Calculated properties

GGA-PBEsol gives Rh₄Ti₃Al (Im3̄m, no. 229) a cell volume per atom of 14.2 Å³ per atom. GGA-PBEsol predicts that Pb2ZrTiO6 (Amm2) (+4.5% biaxial strain in the (001) plane) has a longest center-to-vertex distance in the Pb coordination polyhedron of 2.732 Å and an out-of-plane strain ε⊥ for the (001) orientation of -3.580 %. r²SCAN+rVV10 predicts that CdZn₅Te₆ (P3m1, no. 156) has a cell volume per atom of 29.1 Å³ per atom. GGA-PBE predicts that ordered Mg₀.₂₅Zn₀.₇₅S₀.₅Te₀.₅ (P3m1, no. 156) has a CBM effective mass of 0.13 mₑ. HSE predicts that magnesium sulphide (P6₃mc, no. 186) has a computed minimum vertical band gap of 4.563 eV. GGA-PBE gives a 2D form of Zn₂NBr (-1% biaxial strain in its plane) an elastic strain energy of 2.133 meV/atom and an average in-plane stress (tensile positive) of -1.254 N/m. WC gives Li₂Mg₂CS (P4mm, no. 99) a CBM effective mass of 0.19 mₑ. PET-OMat-S (machine-learned potential) gives Nb₅Mn₅Si₆ (P31m, no. 157) a bulk modulus K of 158 GPa.